First-principles data

Q: What does transition-state theory on r²SCAN+rVV10 give for ethanol adsorbed on β-Si₃N₄(0001) with mixed OH/NH termination (6.0 and 6.0 groups per nm², respectively) (1.50 nm² cell) (remark: not checked against measurements; the slab has a lower form)?
A: The molecular desorption activation energy from the local Arrhenius slope at 250 °C is 0.68 eV, the log10 of the attempt frequency for molecular desorption in s⁻¹ at 250 °C is 16.7, the log10 k_des (k_des in s⁻¹) for desorption of the intact molecule at 150 °C is 8.6, the log10 k_des (k_des in s⁻¹) for desorption of the intact molecule at 250 °C is 10.1, the log10 k_des (k_des in s⁻¹) for desorption of the intact molecule at 350 °C is 11.2 and the log10 k_des (k_des in s⁻¹) for desorption of the intact molecule at 450 °C is 11.9.

Q: What does transition-state theory on optB88-vdW//r²SCAN+rVV10 give for HfCl4 adsorbed on a full inhibitor layer of p-toluidine (bound by toluidine → C7H8N* + ½ H2; 2.0 per nm²) on clean W(110) surface (1.48 nm² cell) (remark: not checked against measurements; with estimated vibrations)?
A: The molecular desorption activation energy from the local Arrhenius slope at 250 °C is 1.25 eV, the log10 k_des (k_des in s⁻¹) for desorption of the intact molecule at 150 °C is 3.4, the log10 k_des (k_des in s⁻¹) for desorption of the intact molecule at 250 °C is 6.2 and the log10 k_des (k_des in s⁻¹) for desorption of the intact molecule at 350 °C is 8.2.

Q: What does transition-state theory on HSE06-D3(BJ)//r²SCAN+rVV10 give for tetrakis(tert-butoxo)hafnium adsorbed on a full inhibitor layer of acetic acid (bound by AcOH + OH* → C2H3O2* + H2O; 6.7 per nm²) on amorphous HfO₂ surface with an OH density of 6.7 nm⁻² (1.19 nm² cell) (remark: not checked against measurements; crowded by its periodic images; one patch of a glass that a learned potential made; with estimated vibrations)?
A: The molecular desorption activation energy from the local Arrhenius slope at 250 °C is 1.26 eV, the log10 k_des (k_des in s⁻¹) for desorption of the intact molecule at 150 °C is 10.1 and the log10 k_des (k_des in s⁻¹) for desorption of the intact molecule at 250 °C is 13.0.

Task: estimate the transition-state theory on HSE06-D3(BJ)//r²SCAN+rVV10 result for tricarbonyl(1,3-cyclohexadiene)ruthenium adsorbed on a full inhibitor layer of acetic acid (bound by AcOH + OH* → C2H3O2* + H2O; 3.4 per nm²), less one molecule per cell, on amorphous SiO₂ surface with an OH density of 4.1 nm⁻² (1.45 nm² cell) (remark: not checked against measurements; one patch of a glass that a learned potential made; the slab has a lower form; with estimated vibrations).
Answer: molecular desorption activation energy from the local Arrhenius slope at 250 °C 0.58 eV, log10 k_des (k_des in s⁻¹) for desorption of the intact molecule at 150 °C 11.1 and log10 k_des (k_des in s⁻¹) for desorption of the intact molecule at 250 °C 12.4

Task: estimate the transition-state theory on optB88-vdW//r²SCAN+rVV10 result for MoCl5 adsorbed on a full inhibitor layer of acetylacetone (enol) (bound by Hacac → C5H7O2* + ½ H2; 3.4 per nm²), less one molecule per cell, on clean (100) surface of TiN (1.78 nm² cell) (remark: not checked against measurements; with estimated vibrations).
Answer: molecular desorption activation energy from the local Arrhenius slope at 400 °C 2.87 eV, log10 k_des (k_des in s⁻¹) for desorption of the intact molecule at 250 °C -8.4, log10 k_des (k_des in s⁻¹) for desorption of the intact molecule at 400 °C -2.2 and log10 k_des (k_des in s⁻¹) for desorption of the intact molecule at 550 °C 1.7

Task: estimate the transition-state theory on r²SCAN+rVV10 result for tetrakis(dimethylamido)hafnium adsorbed on a full inhibitor layer of pyridine (bound by pyridine + H* → C5H6N*; 1.4 per nm²), less one molecule per cell, on amorphous TiO₂ surface with an OH density of 4.1 nm⁻² (1.46 nm² cell) (remark: not checked against measurements; one patch of a glass that a learned potential made; with estimated vibrations).
Answer: molecular desorption activation energy from the local Arrhenius slope at 250 °C 2.23 eV, log10 of the attempt frequency for molecular desorption in s⁻¹ at 250 °C 23.0, log10 k_des (k_des in s⁻¹) for desorption of the intact molecule at 150 °C -3.6, log10 k_des (k_des in s⁻¹) for desorption of the intact molecule at 250 °C 1.5 and log10 k_des (k_des in s⁻¹) for desorption of the intact molecule at 350 °C 4.9

Task: estimate the transition-state theory on r²SCAN+rVV10 result for MoO2Cl2 adsorbed on a full inhibitor layer of ethanethiol (bound by EtSH + OH* → C2H5S* + H2O; 4.5 per nm²) on amorphous Al₂O₃ surface with an OH density of 7.2 nm⁻² (1.11 nm² cell) (remark: not checked against measurements; one patch of a glass that a learned potential made; the slab has a lower form; with estimated vibrations).
Answer: molecular desorption activation energy from the local Arrhenius slope at 400 °C 0.91 eV, log10 of the attempt frequency for molecular desorption in s⁻¹ at 400 °C 18.8, log10 k_des (k_des in s⁻¹) for desorption of the intact molecule at 250 °C 10.0, log10 k_des (k_des in s⁻¹) for desorption of the intact molecule at 400 °C 12.0 and log10 k_des (k_des in s⁻¹) for desorption of the intact molecule at 550 °C 13.2

Task: estimate the transition-state theory on r²SCAN+rVV10 result for MoO2Cl2 adsorbed on a full inhibitor layer of butylphosphonic acid (bound by BuPO3H2 + H* → PC4H10O3* + H2; 5.1 per nm²), less one molecule per cell, on Si(100)-(2×1), with one H on each dimer atom (1.18 nm² cell) (remark: not checked against measurements; with estimated vibrations).
Answer: molecular desorption activation energy from the local Arrhenius slope at 400 °C 0.83 eV, log10 of the attempt frequency for molecular desorption in s⁻¹ at 400 °C 17.4, log10 k_des (k_des in s⁻¹) for desorption of the intact molecule at 250 °C 9.3, log10 k_des (k_des in s⁻¹) for desorption of the intact molecule at 400 °C 11.1 and log10 k_des (k_des in s⁻¹) for desorption of the intact molecule at 550 °C 12.3